Computed values

According to r2SCAN+rVV10, a two-dimensional crystal of GST124 (GeSb2Te4) [R3m, #160] (1 ML) (remark: doubtful) has an electron affinity of 4.72 eV.
According to r2SCAN+D3(BJ), a two-dimensional crystal of AsP [C2, #5] (number of layers: 3) has an electron affinity of 4.26 eV.